Computed values

Compound; Space group; Case; Functional; Remark; Result
bare Co(0001) surface; -; "C atom (in C6H6N; bonded to H and 2 C, and to Co of the surface; one of 2 alike) of the adsorbed product of the step aniline → NHPh* + H* (aniline dissociates at a bond to H), θ = 1.19 nm⁻²"; PBEsol ΔSCF on r2SCAN+rVV10 geometries; "its lab check passed, but had no case like this; the product may have lower forms"; core-level C 1s binding energy (from the Fermi level, calibrated to one measured line) 284.40 eV
diamond cubic Si; Fd-3m; N on Si's site next to interstitial C, in its lowest form at each charge; HSE06; -; "relaxation volume (charge 0) -20.7 Å³; slope of the formation energy with tensile biaxial strain in the (001) plane (charge 0, minimum over orientations) 65 meV/%; slope of the formation energy with tensile biaxial strain in the (001) plane (charge 0, maximum over orientations) 345 meV/%; slope of the formation energy with tensile strain under uniaxial stress along [110] (charge 0, minimum over orientations) 14 meV/%; slope of the formation energy with tensile strain under uniaxial stress along [110] (charge 0, maximum over orientations) 227 meV/%"
the reaction Ru(CH3C(O)CC(CH3)O)* → Ru* + CH3C(O)CC(CH3)O* on Ru/Si-terminated CsCl-type RuSi(110); -; -; harmonic transition-state theory on optB88-vdW//rev-vdW-DF2; "the same calculation in rev-vdW-DF2 missed its lab check on barriers; the saddle has no imaginary mode on a rigid slab"; "log10 of the forward rate constant in s⁻¹ (200 °C) 8.4; log10 of the forward rate constant in s⁻¹ (300 °C) 9.1; log10 of the forward rate constant in s⁻¹ (400 °C) 9.6; log10 of the backward rate constant in s⁻¹ (300 °C, per site at unit coverages) 11.6"
O2 on S's site in free-standing monolayer 1T-HfS2; -; -; HSE06; "the defect holds the carrier little better than the perfect sheet does; the carrier is lower when delocalised; the same atoms are lower as another defect; one charge is never the lowest in HSE06 (negative U); such values missed their lab check"; "transition level above valence band (+1/0) -0.24 eV; transition level below conduction band (+1/0) 2.42 eV; transition level relative to the vacuum level (+1/0) -7.29 eV"
Hf0.5Zr0.5O2 in the polar orthorhombic Pca2_1 structure with Y replacing 3.12% and Sc replacing 3.12% of the cations, charge-balanced by vacancies on 1.56% of the O sites; -; fully relaxed Hf15Zr15YScO63 supercell, one special quasi-random structure; r2SCAN+rVV10; -; "mean Bader charge of Y 2.25 e; mean Bader charge of Hf 2.73 e; mean Bader charge of Zr 2.69 e; mean Bader charge of Sc 2.10 e; mean Bader charge of O -1.36 e"
antipolar orthorhombic HfO2 (Pbca) with 6.25% of the cations replaced by V and 3.12% of the anions by N; -; fully relaxed Hf30V2O62N2 supercell, one special quasi-random structure; r2SCAN+rVV10; not checked against measurements; energy relative to the polar Pca21 phase -12.0 meV per formula unit
pair of neutral Ga and Kr atoms in vacuum; -; lowest state found, classical two-body scattering using the repulsive portion of V(R), COM collision energy; scalar-relativistic LDA; not checked against measurements; "momentum-transfer cross section (at 100 eV) 4.12 Å²; momentum-transfer cross section (at 300 eV) 2.49 Å²; momentum-transfer cross section (at 1000 eV) 1.38 Å²; momentum-transfer cross section (at 3000 eV) 0.720 Å²"
HfZrO4; P-1; interstitial As, an ordered alloy; r²SCAN; -; "distance from the As atom to its nearest neighbour, O (charge +5) 1.76 Å; distance from the As atom to its nearest neighbour, O (charge +3) 1.75 Å; distance from the As atom to its nearest neighbour, O (charge -1) 1.92 Å; distance from the As atom to its nearest neighbour, Zr (charge -3) 2.48 Å"
step in which adsorbed Ti(CH3)2 and adsorbed H react to give adsorbed Ti(CH3) and adsorbed CH4 on N/Ti-terminated TiN(100); -; -; harmonic transition-state theory on RPBE//rev-vdW-DF2; only an estimate, as no saddle converged; log10 of the backward rate constant in s⁻¹ (300 °C, per site at unit coverages) 12.7
amorphous HfO2 with 6.7×10¹⁴ OH/cm²; -; "reaction O-H* + HfCp2Cl2 → O-Hf(C5H5)Cl2* + CpH (HfCp2Cl2 = dichlorobis(cyclopentadienyl)hafnium) at a full inhibitor layer of bis(dimethylamino)dimethylsilane (bound by SiMe2(NMe2)2 + H* → SiC4H12N* + C2H7N; 1.7 per nm²), less one molecule per cell,, cell footprint 1.19 nm²"; HSE06-D3(BJ)//r2SCAN+rVV10; "not checked against measurements; from a constrained structure, not a true saddle; one patch of a glass that a learned potential made"; "transition-state energy (relative to the separated reactants) 0.77 eV; activation barrier (from the adsorbed state) 2.38 eV; shift of the transition-state energy by the inhibitor (inhibited less uninhibited surface, each at its best site) 1.60 eV"
amorphous SiO2 with 4.1×10¹⁴ OH/cm²; -; "reaction O-H* + MoCl5 → O-MoCl4* + HCl at a full inhibitor layer of HCOOH (bound by HCOOH + OH* → CHO2* + H2O; 4.1 per nm²), less one molecule per cell,, supercell area 1.45 nm², p_gas = 10 Pa"; transition-state theory on r2SCAN+rVV10; "not checked against measurements; one patch of a glass that a learned potential made; the slab has a lower form; with estimated vibrations"; "log10 of the net rate per site in s⁻¹, ignoring competing reactions (250 °C) -7.6; log10 of the net rate per site in s⁻¹, ignoring competing reactions (400 °C) -6.2; log10 of the net rate per site in s⁻¹, ignoring competing reactions (550 °C) -5.2"
gaseous MoF2Cl3⁻; -; triplet, anion of: trichlorodifluoromolybdenum; ωB97X-D3(BJ); -; "largest Cl-Mo-F angle 119 degrees; F-Mo-F angle 121 degrees"
the reaction Ir(CH2CHCH)* → Ir* + CH2CHCH* on Al/Ir-terminated IrAl(110); -; -; optB88-vdW//rev-vdW-DF2; this method puts whole depositions too far uphill; reaction energy (each species adsorbed separately) 0.86 eV
asymmetric 22° grain boundary in hexagonal close-packed ruthenium with boundary planes (10 -9 -1 7)/(5 -11 6 7); -; -; r²SCAN; -; radius of the largest interstitial hole, to the nearest nucleus 2.12 Å
anatase TiO2:S (1 S_O per 8 f.u.); -; stress-free, space group Cm, the ideal anatase cell's axes a ≤ b; LDA; "not checked against measurements; functionals give different space groups"; "lattice constant a 3.744 Å; lattice constant b 3.784 Å; lattice constant c 9.637 Å; volume per formula unit 34.13 Å³; largest deviation of a cell angle from 90° 1.4 degrees"
O_i defect in amorphous In-Ga-Zn oxide, cation ratio In:Ga:Zn = 1:3:6; -; at a site where it rests at charge 0 as a peroxide ion, with O bonded to Ga at 1.93 Å, Ga at 1.95 Å, and O bonded to Zn at 1.97 Å, Zn at 2.05 Å; HSE06 (relaxed in HSE06); "a learned potential made the glass; not checked against measurements, and a related check on crystals missed; one site in one model; includes a lasting rearrangement of the glass"; effective correlation energy U -0.23 eV